Calculated properties

Mn4WN5 (space group I-4)
functional: r2SCAN
net magnetization: 0.0 μ_B/atom

monoclinic BiNa2SbSe4 (space group P2/m, no. 10)
functional: r²SCAN+rVV10
net magnetization: 0.0 μ_B/atom

kalsilite (AlKO4Si) (space group P6_3, no. 173)
functional: an optimally tuned hybrid (PBE-based)
calculated difference between the minimum direct gap and the fundamental gap with the optimally tuned hybrid functional: 0.09 eV
tuned SR EXX fraction: 38.0 %
spread of the Wannier function used for tuning: 1.43 Å²

NaLiTe (space group Pnma)
functional: r2SCAN
crystal density: 3.56 g/cm3
energy above the convex hull of competing phases: -15 meV per atom
cohesive energy E_c: 2.82 eV/atom